YScAlN3 in P3m1 was studied in LAK, where its theoretical bandgap equals 0.99 eV.